Simulation summary

Within rev-vdW-DF2 with HSE06 band edges, an interstitial Li atom (Li_i) in alpha-arsenic triselenide (using elemental reference phases for the atomic chemical potentials) (remark: a lower state may be missing; not checked against measurements) is found to have a formation energy with Fermi level in mid gap of -1.69 eV and a most stable charge with Fermi level in mid gap of 1 e.

Within PBEsol on r2SCAN geometries, an extra W atom in amorphous W36Si14N50 (relaxed from the largest voids, mean over sites) (remark: the same calculation in r2SCAN missed its lab check; a learned potential made the glass; an estimate, as the glass settled further at some sites; other atoms move most in some hops; single hops understate the barrier to diffusion) is found to have a solution energy at the easiest hop's saddle (against bulk W) of 2.21 eV.

Ga vacancy near the pseudomorphic Al0.25Ga0.75N/GaN(0001) interface (1.6 Å into the Al0.25Ga0.75N from interface 1, the Ga face, (0001), of GaN against Al0.25Ga0.75N, at a site bonded to 4 N, Fermi level at the VBM of GaN, against α-Ga) was studied in HSE06 (remark: one site in one model; the defect moves or rebonds away from this site; a hybrid's energy for a metal is a doubtful reference; not checked against measurements), where its formation energy (charge +4) equals 5.29 eV, its formation energy (charge +3) equals 5.28 eV and its formation energy (charge +2) equals 6.28 eV.

Within PBEsol, diffusion of Sc-site Ge via Sc vacancies in cubic scandium oxide (space group Ia-3) (path: the lowest for long-range travel, charge -2) (remark: not checked against measurements) is found to have a migration barrier of 2.21 eV.

Within rev-vdW-DF2, CH2CHC adsorbed on Al/Cu-terminated θ-CuAl2(101) is found to have a shortest bond from adsorbate C to surface Al of 1.99 Å, a shortest bond from adsorbate C to surface Cu of 2.07 Å, a longest C-C bond length within the adsorbate of 1.49 Å and a C-H bond length within the adsorbate of 1.10 Å.

An O atom (bonded to 3 In and 1 Ga; 3.03 Å from the defect) at an O vacancy holding two H (charge 0; as two H on metals; the missing O was bonded to 2 In and 2 Ga; nearest metals Ga at 2.0 Å, Ga at 2.0 Å, In at 2.6 Å, In at 2.6 Å and Ga at 3.5 Å) in a-In-Ga-O (cation ratio In:Ga = 2:1) was studied in LAK on r2SCAN geometries (remark: such values missed their lab check; a learned potential made the glass), where its quadrupole coupling C_Q of ¹⁷O equals 1.90 MHz.

Within ωB97M-V/C-PCM//B3LYP-D4, the breaking of the Ge-O bond by HCl(aq) in germanium silicate modeled as the cluster GeF3-OSi(OH)3 (3 additional explicit water molecules, 1 M preassociated etchant, associative pathway) (remark: this method missed its lab check) is found to have a Gibbs energy of the fifth transition state relative to the separated reactants (Ge-O breaks, 25 °C) of -7.7 kJ/mol and a Gibbs energy of the product complex relative to the separated reactants (25 °C) of -40.7 kJ/mol.

the third transition state in the aqueous cleavage of the Sn-O bond of SnF3-OSi(OH)3 (a cluster model of a silicate of Sn) by H3PO4 (3 further explicit waters, etchant at 1 mol/L, a path on which the metal first binds the new group; at this point: Sn-O breaks) was studied in B3LYP-D4/C-PCM, where its Sn-O distance (bond to the leaving group) equals 2.698 Å and its magnitude of the imaginary frequency equals 48 cm-1.

Within binary-encounter-Bethe (BEB) theory on Hartree-Fock orbitals with an ωB97M-V threshold, gaseous Zn(OH)(dmap) (name: (1-dimethylamino-2-propoxo)(hydroxo)zinc) (remark: this method missed its lab check) is found to have a peak total electron-impact ionization cross section of 20.2 Å².

Bi on the P site (BiP) in cubic ordered InAs0.25P0.75 (space group P-43m) (alloy with ordered site occupancies, growth conditions best suited to forming the defect, μ_Bi − μ_Bi(elemental) = 0 eV, μ_P − μ_P(elemental) = -0.62 eV) was studied in r2SCAN+rVV10 with HSE06 band edges (remark: not converged with the cell's size; not checked against measurements), where its formation energy with Fermi level at valence band top (charge +1) equals 0.64 eV.

The reaction Sn-O + H2 → Sn-H + H-O of one molecule with one Sn-O bond in SnO2 in the amorphous state (scission of a representative 2.03 Å bond, with 6 O around the attacked tin and 3 Sn around the leaving oxygen, whose other bonds lie 107° and 127° from it) was studied in transition-state theory on r2SCAN+rVV10 (remark: not checked against measurements; a learned potential made the glass; reducing the cations instead may be far more favourable; the attacked bond doesn't fully break; no tunnelling or back reaction), where its log10 of the prefactor in s⁻¹ (including the zero-point term, 25 °C) equals 13.8, its log10 of the prefactor in s⁻¹ (including the zero-point term, 400 °C) equals 13.1 and its log10 of the prefactor in s⁻¹ (including the zero-point term, 900 °C) equals 12.9.

Within transition-state theory with Eckart tunneling on ωB97M-V//ωB97X-D3(BJ), the gas-phase oxidative addition RhCp(CO) + HF → RhHCpF(CO) (remark: this method missed its lab check on rates; may be far slower at low pressure) is found to have a log10 of the reaction probability per collision (100 °C, high-pressure limit) of -5.7, a log10 of the reaction probability per collision (200 °C, high-pressure limit) of -5.4, a log10 of the reaction probability per collision (300 °C, high-pressure limit) of -5.2 and a log10 of the reaction probability per collision (400 °C, high-pressure limit) of -5.0.

α-Ga2O3:In (R-3c) with In_Ga on 6.25% of Ga sites, 2.6×10²¹ cm⁻³ (neutral dopants on a regular lattice, r2SCAN cell of the dopant-free crystal, SOC off) was studied in r2SCAN (remark: not checked against measurements), where its dopant scattering potential for electrons (rms matrix element times cell volume, between states 0.86 Å⁻¹ apart and 1.91 eV from the band edge) equals 20 eV Å³.

Within RPBE ΔSCF on r2SCAN+rVV10 geometries, a Si atom (in SiH; bonded to H, and to 4 W of the surface) of the adsorbed product of the step SiH3* → SiH2* + H* (earlier: SiH4 dissociates at its bond to H) on bare W(110) slab (coverage 0.88 × 10¹⁴ cm⁻²) (remark: not checked against measurements; the product may have lower forms) is found to have a core-level Si 2p3/2 binding-energy shift (relative to Si bonded to 4 H in gaseous SiH4, after adding the adsorbate-free surface's work function) of -3.11 eV.

A Cl atom (bonded to O of the surface) of reacted Cl2 (split into Cl (on Hf) and Cl (on O)) on bare, unpassivated (001) surface of the monoclinic polymorph of HfO2 (coverage 0.95 × 10¹⁴ cm⁻²) was studied in r2SCAN ΔSCF on r2SCAN+rVV10 geometries (remark: not checked against measurements; the surface is metastable, as it has a lower form; other products may be lower), where its initial-state part of the Cl 2p3/2 shift (relative to Cl bonded to Cl in gaseous Cl2) equals 0.60 eV.

O absorbed interstitially below the TiN(100) surface (least tightly bound of 4 adsorbed O per cell (5.6 per nm²), incorporated at its most favorable site up to 2.15 Å into the slab, with the others kept on the surface) was studied in BEEF-vdW on rescaled rev-vdW-DF2 geometries (remark: the same calculation in rev-vdW-DF2 missed its lab check on pure metals; a host atom moved far off its site; reference state: metastable, as a structure with a displaced host atom lies lower), where its energy relative to O on the surface equals 2.51 eV.

the reaction SiHCl3* → SiCl3* + H* on Si-terminated NiSi2(111) precovered with 15.6 Si per nm² (1.15 nm² cell) was studied in harmonic transition-state theory on rev-vdW-DF2 (remark: this method missed its lab check on clean surfaces' barriers; may be too fast, as any rise to the separated fragments isn't counted), where its log10 of the forward rate constant in s⁻¹ (200 °C) equals 5.5, its log10 of the forward rate constant in s⁻¹ (300 °C) equals 6.7, its log10 of the forward rate constant in s⁻¹ (400 °C) equals 7.5 and its log10 of the reaction probability per collision from the gas (300 °C) equals -6.6.

the gas-phase reaction between SiH(CH3)3 and GeH2 yielding the insertion product CH3Si(CH3)2GeH3 was studied in ωB97M-V//ωB97X-D3(BJ), where its Eckart tunneling factor at the highest transition state (100 °C) equals 1, its Eckart tunneling factor at the highest transition state (200 °C) equals 1, its Eckart tunneling factor at the highest transition state (300 °C) equals 1 and its Eckart tunneling factor at the highest transition state (400 °C) equals 1.

Within RPBE, boundary diffusion of In in hcp Ru along the (10-12)[1-210] symmetric tilt boundary (remark: the same calculation in r2SCAN missed its lab check) is found to have a segregation energy from its most stable site in bulk Ru (negative if bound) of -0.67 eV.

Within r2SCAN on HSE06 geometries, a defect pair of C on the N site and Li on the Al site (CN–LiAl) in wurtzite aluminum nitride (space group P63mc) (charge 0, spin 1/2, about Cs symmetry, nucleus: Al with 3 N at 1.84 to 2.01 Å, 1 C at 1.90 Å and 2 Al at 2.53 Å, 1.9 Å from the atom with the most spin) (remark: this charge is never the stable one) is found to have a quadrupole coupling eQVzz/h of ²⁷Al of 17.0 MHz and a net spin on the atom (in its Voronoi cell) of 0.002 electrons.

Li/Al co-doped zinc-blende ZnO (16.7% Li and 16.7% Al, as fractions of cation sites) (fully relaxed, single Zn32Li8Al8O48 SQS) was studied in LDA (remark: not checked against measurements), where its energy relative to the wurtzite phase equals -8.2 meV per formula unit.

the gas-phase abstraction pathway from Ga(C2H5)3 + Cl to Ga(CH3CH)(C2H5)2 + HCl was studied in PBE0-D3(BJ)//ωB97X-D3(BJ), where its reaction enthalpy at 298 K equals -45.1 kJ/mol.

Within harmonic transition-state theory on RPBE//rev-vdW-DF2, the reaction Ir(EtCp)(chd)* → Ir(chd)* + (EtCp)* on Ir(111) precovered with 5.6 CO per nm² (1.61 nm² cell, chd: 1,3-cyclohexadiene) (remark: any barrier to entering the layer is left out; DFT didn't follow the whole path; the saddle is mainly another motion than the bond's breaking; may be too fast, as any rise to the separated fragments isn't counted) is found to have a log10 of the reaction probability per collision from the gas (300 °C, if the layer doesn't block it) of -31.7.

the acid dissociation [Zr(C2H4NO2)2(OH)2(H2O)] ⇌ [Zr(C2H4NO2)2(OH)3]⁻ + H⁺ in water (ligand, in any protonation state: glycinate) was studied in DLPNO-CCSD(T)/CBS//B3LYP-D4 plus ωB97M-V/SMD solvation with no outer waters and a literature proton hydration energy (remark: the same calculation in ωB97M-V/SMD missed its lab check; the method's mean absolute error on like measurements is 4.4 log units), where its pKa at 25 °C equals 7.2.

tetragonal niobium trialuminide (space group I4/mmm) (D0₂₂, ideal tension in [111], relaxed transverse and shear stresses) was studied in r2SCAN (remark: not checked against measurements; approximate; only a few wavevectors were tested), where its true stress at the first instability (by a soft phonon) equals 22.7 GPa and its engineering tensile strain at the first instability equals 14.3 %.

The band of the torsion of OH bonded to Ta (mixed with the Ta-O stretch of OH bonded to Ta; the higher in wavenumber of 2 such; one mode per cell) at the reacting site before the step Ta-O-H* + HfCl4 → Ta-O-HfCl3* + HCl (earlier: TaCl5 binds at O-H and loses Cl as HCl, then H2O replaces the grafted group's Cl with OH, releasing HCl (four times)) on α-cristobalite SiO2(101) with 4.9 single silanols per nm² (1.6 nm² cell) was studied in r2SCAN+rVV10 (remark: not checked against measurements; less sure, as it couples to atoms that were held), where its infrared intensity (per cell, field normal to the surface) equals 21 km/mol.

Within PBE0-D3(BJ)//ωB97X-D3(BJ), the reactant-side complex (gas-phase ligand exchange, RhH2Cl + AlH3 → RhH3 + AlH2Cl) (singlet spin state) (remark: not checked against measurements) is found to have an enthalpy at 298 K relative to the separated reactants of -221.4 kJ/mol.

Within BEEF-vdW on rev-vdW-DF2 geometries, an ordered monolayer of the amine C8H19N (R-NH2 → RNH2*, R = octyl) on bare WC(0001), ending in W (4.55 molecules/nm², 1 per cell) (remark: not checked against measurements) is found to have a reaction energy per molecule (from the uncoated surface and the gas, negative if favourable) of -1.31 eV and a work function of the uncoated surface of 5.09 eV.

Within r2SCAN molecular dynamics, the Sb PKA in antimony telluride (tetradymite, 140-atom cell, T = 0 K, lattice relaxed with r2SCAN+rVV10, knock-on atom with 6 Te neighbours, launched along [-1 0.39 0.61 0.14], 19° from pointing straight at a bonded neighbour, 1.0 Å miss distance from the Te atom 2.8 Å ahead, one MD trajectory, recoil energy 20.6 eV) is found to have a potential energy over the perfect crystal's (at 77.94 fs) of 8.89 eV, a potential energy over the perfect crystal's (at 114.58 fs) of 9.84 eV, a potential energy over the perfect crystal's (at 170.48 fs) of 11.81 eV, a potential energy over the perfect crystal's (at 259.51 fs) of 14.73 eV, a potential energy over the perfect crystal's (at 387.01 fs) of 12.04 eV and a potential energy over the perfect crystal's (at 574.51 fs) of 9.90 eV.

Within harmonic transition-state theory on optB88-vdW//rev-vdW-DF2, the reaction AlH2(iPr-amd)* → AlH2* + iPr-amd* on Al-terminated Ni2Al3(10-11) (iPr-amd: N,N'-diisopropylacetamidinate) (remark: the same calculation in rev-vdW-DF2 missed its lab check on barriers) is found to have a log10 of the forward rate constant in s⁻¹ (200 °C) of 0.9, a log10 of the forward rate constant in s⁻¹ (300 °C) of 3.1, a log10 of the forward rate constant in s⁻¹ (400 °C) of 4.6, a log10 of the backward rate constant in s⁻¹ (300 °C, per site at unit coverages) of -1.2 and a log10 of the reaction probability per collision from the gas (300 °C) of 0.0.

A C atom (bonded to 3 C and Pt) of intact adsorbed Pt(MeCp)Me3 on a-Al2O3 (7.2 F/nm²) (coverage 0.90 × 10¹⁴ cm⁻²) was studied in HSE06 ΔSCF on r2SCAN+rVV10 geometries (remark: its lab check passed, but had no case like this; one small patch, and a learned potential made the glass; the surface is metastable, as it has a lower form), where its core-level C 1s binding energy (from the vacuum level of the adsorbate-free surface, calibrated to one measured line) equals 291.45 eV.

the gas-phase protolysis TaCl4I + HI → TaCl3I2 + HCl was studied in ωB97X-D3(BJ), where its Ta-I distance (new bond in the first product) equals 2.61 Å, its Ta-I Mayer bond order (new bond in the first product) equals 1.26, its Hirshfeld charge on the Ta in the first product equals 0.48 e, its H-Cl distance (new bond in the second product) equals 1.28 Å and its H-Cl Mayer bond order (new bond in the second product) equals 0.99.